Simulation summary

CuCoLa₂Sb₄ [P4̄m2] by DFT-PBE → density of states within about 0.2 eV of the Fermi level 0.670 states/eV per atom, spin polarisation near the Fermi level -34.23 %, largest spin moment on one atom 0.833 μB
Ru₂CaBaO₆ [I4̄2m] by DFT-PBEsol → density of states within about 0.2 eV of the Fermi level 0.547 states/eV per atom, spin polarisation near the Fermi level -23.44 %, largest spin moment on one atom 1.144 μB
MoWC₂ [Pmm2], under +1.12% shear between [100] and [010] by DFT (r2SCAN) → density of states within about 0.2 eV of the Fermi level 0.172 states/eV per atom, mean Fermi velocity 5.066 10⁵ m/s, energy relative to the unstrained cell 1.185 meV/atom, shear stress 3.251 GPa
Pb2Ga2Te5 [P-3m1] by DFT (LDA) → density of states within about 0.2 eV of the Fermi level 0.306 states/eV per atom
β-SrSi2 [I41/amd], +1.5% biaxial strain in the (001) plane, other dimensions held by LDA (VWN) → density of states within about 0.2 eV of the Fermi level 0.294 states/eV per atom
MoNaS₃ [Pm3̄m], at 6 GPa by RPBE+SOC → density of states within about 0.2 eV of the Fermi level 0.502 states/eV per atom
FeMnNb₂ [P4/mmm] by DFT (LDA) → density of states within about 0.2 eV of the Fermi level 0.850 states/eV per atom, spin polarisation near the Fermi level 47.89 %, largest spin moment on one atom 0.933 μB
Co₃Ru₃Nb₂ [P4̄m2] by DFT-PBEsol → density of states within about 0.2 eV of the Fermi level 1.081 states/eV per atom
FeMgO₃ [R3̄] by DFT-PBEsol (remark: doubtful: the average over energy may be far from the value at the Fermi level itself, and can even change the other way) → density of states within about 0.2 eV of the Fermi level 0.570 states/eV per atom
Nb₃ZrHfCN₄ [Imm2], -3% (001) biaxial strain, out-of-plane dimension fixed by DFT-PBE → density of states within about 0.2 eV of the Fermi level 0.380 states/eV per atom, energy relative to the unstrained cell 46.95 meV/atom, mean in-plane stress, positive in tension -23.27 GPa
Nb₄HfC₂N₃ [R3m], +1.6% (0001) biaxial strain, out-of-plane dimension fixed by DFT-PBEsol → density of states within about 0.2 eV of the Fermi level 0.363 states/eV per atom, energy relative to the unstrained cell 11.60 meV/atom, mean in-plane stress, positive in tension 10.54 GPa
NbYCS [R3m], at 1.5 GPa by DFT (r2SCAN) → density of states within about 0.2 eV of the Fermi level 0.245 states/eV per atom, mean Fermi velocity 3.250 10⁵ m/s
Ag2Sn [R-3m] by DFT-PBEsol → density of states within about 0.2 eV of the Fermi level 0.289 states/eV per atom, mean Fermi velocity 11.20 10⁵ m/s, Drude plasma energy (mean over directions) 7.962 eV, Drude plasma energy (in the basal plane) 8.363 eV, Drude plasma energy (along c) 7.090 eV, resistivity times mean free path, ρλ (mean over directions) 9.823 10⁻¹⁶ Ω m²
RhRu₃ [Pm3̄m] by DFT (r2SCAN) → density of states within about 0.2 eV of the Fermi level 0.920 states/eV per atom, mean Fermi velocity 6.477 10⁵ m/s
Au2NiAg [F-43m] by DFT (r2SCAN) (remark: doubtful) → density of states within about 0.2 eV of the Fermi level 0.475 states/eV per atom
elemental bismuth-IV [Cmce], (001) biaxial strain, ε = +1.6% by DFT-PBEsol → density of states within about 0.2 eV of the Fermi level 0.524 states/eV per atom, energy relative to the unstrained cell 3.746 meV/atom, mean in-plane stress, positive in tension 1.322 GPa
FeSiAs [F-43m] by DFT-PBEsol → density of states within about 0.2 eV of the Fermi level 0.718 states/eV per atom, mean Fermi velocity 3.724 10⁵ m/s
V₄ZrN₅ [R3̄m], at the lattice parameters of ZrTi₄N₅ by DFT (r2SCAN) → density of states within about 0.2 eV of the Fermi level 0.759 states/eV per atom
Ti₃MoSi₂Ge₂ [Pmm2] by DFT-PBE → density of states within about 0.2 eV of the Fermi level 0.531 states/eV per atom
rock salt hafnium mononitride by LAK → density of states within about 0.2 eV of the Fermi level 0.302 states/eV per atom, mean Fermi velocity 10.95 10⁵ m/s
Bi₂Tl [P6/mmm] by DFT-PBE → density of states within about 0.2 eV of the Fermi level 0.496 states/eV per atom, mean Fermi velocity 10.10 10⁵ m/s, shear modulus (Hill average) 12.93 GPa, Young's modulus (Hill average) 35.03 GPa, elastic constant C11 65.94 GPa, elastic constant C12 48.35 GPa
PtNi3Ge2Si2 [Pm], +1.5% biaxial strain in the (001) plane, other dimensions held by DFT (LDA) → density of states within about 0.2 eV of the Fermi level 0.314 states/eV per atom
Mg₃P [Pm3̄m] by LDA (VWN) → density of states within about 0.2 eV of the Fermi level 0.379 states/eV per atom
fcc tantalum metal by DFT (r2SCAN) → density of states within about 0.2 eV of the Fermi level 1.099 states/eV per atom, mean Fermi velocity 5.868 10⁵ m/s
CrMoC₂Se₂ [P2/m] by DFT-PBE → density of states within about 0.2 eV of the Fermi level 0.484 states/eV per atom
NiCoSi₂ [P4/mmm] by DFT-PBEsol → density of states within about 0.2 eV of the Fermi level 0.526 states/eV per atom, mean Fermi velocity 4.120 10⁵ m/s
NbWS₂Se₂ [P3m1], (0001) biaxial strain, ε = +2.4% by PBE+D3(BJ) → density of states within about 0.2 eV of the Fermi level 0.491 states/eV per atom
Ca3SrS [Pm-3m] by DFT-PBE (remark: doubtful) → density of states within about 0.2 eV of the Fermi level 0.617 states/eV per atom
CuZnO2 [P-4m2] by DFT (r2SCAN) → density of states within about 0.2 eV of the Fermi level 0.563 states/eV per atom
PdAu3Sn [P3m1] by optB88-vdW → density of states within about 0.2 eV of the Fermi level 0.421 states/eV per atom
CaMn2Sb2 [P-3m1] by DFT-PBE (remark: doubtful) → density of states within about 0.2 eV of the Fermi level 0.276 states/eV per atom
SiSn [I4̄m2] by optB86b-vdW → density of states within about 0.2 eV of the Fermi level 0.418 states/eV per atom, mean Fermi velocity 12.03 10⁵ m/s